Hg5Zn2Se2Te5 (Cm), indium-on-mercury substitution (site 5 of 5), 1 in 15 by rMS-RPBEl (remark: doubtful: it includes the strain energy of another functional's geometry) -> substitution energy 0.12 eV